Calculations on YScCSe (P63mc) with r2SCAN yield a stiffness matrix element C11 of 205 GPa, a stiffness matrix element C12 of 70.3 GPa, a stiffness matrix element C13 of 55.8 GPa, a stiffness matrix element C33 of 235 GPa and a stiffness matrix element C44 of 78.4 GPa. With r2SCAN+rVV10, we obtain for CuScSnTe3 (Pnma) an electron effective mass m_e* along the c direction of 0.48 m0, an electron effective mass along the b axis of 0.49 m0 and an electron effective mass along [100] of 0.58 m0. With r2SCAN, we obtain for Sc8GaSn2 (C2/m) a total m_s (with SOC) of 1.86 μB per formula unit. With r2SCAN, we obtain for Ba2Pt4In3Bi (P-4m2) a real part ε_1 of the complex permittivity for 633 nm light of -11 and an imaginary permittivity ε″ at 633 nm of 12.